First-principles data

| Formula | Symmetry | System | Theory | Remark | Result | measured |
|---|---|---|---|---|---|---|
| CuGaS0.5Se1.5 | I-42d | random-alloy phase | HSE | - | computed electronic band gap Eg with SOC included 1.50 eV; computed bowing parameter b of the energy gap 0.15 eV | undoped CuGaS0.5Se1.5 (alloy, I-42d): optical gap 1.67 eV (absorption) |
| ZnSe0.929O0.071 | P63mc | random-alloy phase | r²SCAN | - | enthalpy of mixing 35.9 meV/atom; interaction parameter Ω 1.083 eV per shared site; theoretical density 5.33 g/cc; excess volume relative to Vegard's law -0.2 % | - |
| Ba2YAlSe5 | P-1 | Se vacancy, site 2i at 0.01 0.76 0.51, in the growth that favours it most | r2SCAN+rVV10 with HSE06 band edges | further charges may be stable | defect formation energy E^f for a mid-gap Fermi level 1.15 eV | - |
| InBiS3 | P21/m | vacancy on the Bi sublattice, in the growth limit that most favours this defect | r2SCAN+rVV10 with HSE06 band edges | - | defect formation energy at the valence band maximum (q = +3) -0.09 eV; defect formation energy at the valence band maximum (q = +2) -0.13 eV; defect formation energy at the valence band maximum (q = +1) 0.09 eV; defect formation energy at the valence band maximum (q = 0) 1.82 eV; defect formation energy at the valence band maximum (q = -1) 2.13 eV; defect formation energy at the valence band maximum (q = -2) 4.04 eV | - |
| calcium ferrite-type magnesium aluminate | Pnma | interstitial Mg | r2SCAN with HSE06 band edges | further charges may be stable | no. of unpaired electrons for defect charge +2 0.00; no. of unpaired electrons for defect charge +1 1; no. of unpaired electrons for defect charge 0 0.00 | - |
| (11-20)-oriented ordered Ga0.5Al0.5N surface | P3m1 | GaAlN2-terminated, with GaAlN2 beneath | r²SCAN | - | change in distance of the outermost Ga atoms from the slab midplane on relaxation -0.17 Å; change in distance of the outermost Al atoms from the slab midplane on relaxation -0.22 Å | - |
| Sn2In2S5 | C2/m | - | r2SCAN+rVV10 | - | distance between the nearest indium and sulfur atoms 2.41 Å; distance between the nearest tin and sulfur atoms 2.68 Å | - |
| strontium orthogermanate | Pna21 | O-site F, 4a site at (0.14, 0.33, 0.61) | r2SCAN with HSE06 band edges | - | (+/-) level relative to the valence band maximum 3.83 eV; (+/-) level's depth below the conduction band minimum 1.64 eV | - |